1. reaction Ir(C2H4)2(Cp)* → Ir(C2H4)2* + (Cp)* on Ir(111) precovered with 1.2 (Cp) per nm², 1.61 nm² cell: harmonic transition-state theory on optB88-vdW//rev-vdW-DF2 (remark: the same calculation in rev-vdW-DF2 missed its lab check on clean surfaces' barriers; any barrier to entering the layer is left out; DFT didn't follow the whole path; may be too fast, as any rise to the separated fragments isn't counted) log10(reaction probability per collision from the gas) at 300 °C, site blocking by the layer ignored -5.4